First-principles data

compound	symmetry	case	method	remark	result
AgAlCd2Se4	I-42m	positive charge carriers (holes)	r2SCAN with spin–orbit coupling	-	Seebeck coefficient (1e+18 cm⁻³ doping, 900 K) 773 μV/K; Seebeck coefficient (1e+19 cm⁻³ doping, 900 K) 582 μV/K; Seebeck coefficient (1e+20 cm⁻³ doping, 900 K) 385 μV/K; Seebeck coefficient (1e+21 cm⁻³ doping, 900 K) 194 μV/K
Sr2ZnSi2O7	P-421m	holes	r2SCAN with spin–orbit coupling	-	Seebeck coefficient (1e+18 cm⁻³ doping, 900 K) 744 μV/K; Seebeck coefficient (1e+19 cm⁻³ doping, 900 K) 545 μV/K; Seebeck coefficient (1e+20 cm⁻³ doping, 900 K) 348 μV/K; Seebeck coefficient (1e+21 cm⁻³ doping, 900 K) 160 μV/K
AgBaFS	P4/nmm	conduction electrons	r2SCAN with spin–orbit coupling	-	Seebeck coefficient (1e+18 cm⁻³ doping, 900 K) -532 μV/K; Seebeck coefficient (1e+19 cm⁻³ doping, 900 K) -336 μV/K; Seebeck coefficient (1e+20 cm⁻³ doping, 900 K) -156 μV/K
BaOSrTe	P4/nmm	positive charge carriers (holes)	r2SCAN with spin–orbit coupling	-	Seebeck coefficient (1e+18 cm⁻³ doping, 900 K) 761 μV/K; Seebeck coefficient (1e+19 cm⁻³ doping, 900 K) 563 μV/K; Seebeck coefficient (1e+20 cm⁻³ doping, 900 K) 366 μV/K; Seebeck coefficient (1e+21 cm⁻³ doping, 900 K) 175 μV/K
ilmenite-type MgSnO3	R-3	holes	r2SCAN with spin–orbit coupling	-	Seebeck coefficient (1e+18 cm⁻³ doping, 900 K) 893 μV/K; Seebeck coefficient (1e+19 cm⁻³ doping, 900 K) 695 μV/K; Seebeck coefficient (1e+20 cm⁻³ doping, 900 K) 497 μV/K; Seebeck coefficient (1e+21 cm⁻³ doping, 900 K) 300 μV/K
BaTiGeO5	C2/c	electrons	HSE06 with spin–orbit coupling	-	Seebeck coefficient (1e+18 cm⁻³ doping, 900 K) -751 μV/K; Seebeck coefficient (1e+19 cm⁻³ doping, 900 K) -553 μV/K; Seebeck coefficient (1e+20 cm⁻³ doping, 900 K) -357 μV/K; Seebeck coefficient (1e+21 cm⁻³ doping, 900 K) -172 μV/K
I2O15S4	P1	conduction electrons	r2SCAN with spin–orbit coupling	-	Seebeck coefficient (1e+18 cm⁻³ doping, 900 K) -738 μV/K; Seebeck coefficient (1e+19 cm⁻³ doping, 900 K) -540 μV/K; Seebeck coefficient (1e+20 cm⁻³ doping, 900 K) -340 μV/K; Seebeck coefficient (1e+21 cm⁻³ doping, 900 K) -132 μV/K
AlGaP2S8	P222	positive charge carriers (holes)	r2SCAN with spin–orbit coupling	-	Seebeck coefficient (1e+18 cm⁻³ doping, 900 K) 732 μV/K; Seebeck coefficient (1e+19 cm⁻³ doping, 900 K) 533 μV/K; Seebeck coefficient (1e+20 cm⁻³ doping, 900 K) 336 μV/K; Seebeck coefficient (1e+21 cm⁻³ doping, 900 K) 146 μV/K
BiSbTe3	R3m	positive charge carriers (holes)	HSE06 with spin–orbit coupling	-	Seebeck coefficient (1e+18 cm⁻³ doping, 900 K) 19 μV/K; Seebeck coefficient (1e+19 cm⁻³ doping, 900 K) 46 μV/K; Seebeck coefficient (1e+20 cm⁻³ doping, 900 K) 172 μV/K; Seebeck coefficient (1e+21 cm⁻³ doping, 900 K) 97 μV/K
GeNaO5Ta	C2/c	positive charge carriers (holes)	r2SCAN with spin–orbit coupling	The holes are so heavy that they may hop rather than move in bands, which the calculation assumes	Seebeck coefficient (1e+18 cm⁻³ doping, 900 K) 860 μV/K; Seebeck coefficient (1e+19 cm⁻³ doping, 900 K) 662 μV/K; Seebeck coefficient (1e+20 cm⁻³ doping, 900 K) 464 μV/K; Seebeck coefficient (1e+21 cm⁻³ doping, 900 K) 266 μV/K
mercuric telluride	F-43m	positive charge carriers (holes)	HSE06 with spin–orbit coupling	-	Seebeck coefficient (1e+18 cm⁻³ doping, 900 K) -45 μV/K; Seebeck coefficient (1e+19 cm⁻³ doping, 900 K) 18 μV/K; Seebeck coefficient (1e+20 cm⁻³ doping, 900 K) 168 μV/K; Seebeck coefficient (1e+21 cm⁻³ doping, 900 K) 78 μV/K
orthorhombic digallium triselenide	-	conduction electrons	HSE06 with spin–orbit coupling	-	Seebeck coefficient (1e+18 cm⁻³ doping, 900 K) -445 μV/K; Seebeck coefficient (1e+19 cm⁻³ doping, 900 K) -260 μV/K; Seebeck coefficient (1e+20 cm⁻³ doping, 900 K) -151 μV/K
silver hexafluorotantalate	R-3	positive charge carriers (holes)	r2SCAN with spin–orbit coupling	The holes are so heavy that they may hop rather than move in bands, which the calculation assumes	Seebeck coefficient (1e+18 cm⁻³ doping, 900 K) 889 μV/K; Seebeck coefficient (1e+19 cm⁻³ doping, 900 K) 690 μV/K; Seebeck coefficient (1e+20 cm⁻³ doping, 900 K) 492 μV/K; Seebeck coefficient (1e+21 cm⁻³ doping, 900 K) 291 μV/K
AuCuS4	P2/c	conduction electrons	HSE06 with spin–orbit coupling	-	Seebeck coefficient (1e+18 cm⁻³ doping, 900 K) -137 μV/K; Seebeck coefficient (1e+19 cm⁻³ doping, 900 K) -471 μV/K; Seebeck coefficient (1e+20 cm⁻³ doping, 900 K) -319 μV/K; Seebeck coefficient (1e+21 cm⁻³ doping, 900 K) -132 μV/K
GaMgSm	P-62m	conduction electrons	HSE06 hybrid DFT	-	Seebeck coefficient (1e+18 cm⁻³ doping, 900 K) -31 μV/K; Seebeck coefficient (1e+19 cm⁻³ doping, 900 K) -31 μV/K; Seebeck coefficient (1e+20 cm⁻³ doping, 900 K) -36 μV/K; Seebeck coefficient (1e+21 cm⁻³ doping, 900 K) -56 μV/K
germania	C2	conduction electrons	r2SCAN with spin–orbit coupling	-	Seebeck coefficient (1e+18 cm⁻³ doping, 900 K) -544 μV/K; Seebeck coefficient (1e+19 cm⁻³ doping, 900 K) -348 μV/K; Seebeck coefficient (1e+20 cm⁻³ doping, 900 K) -164 μV/K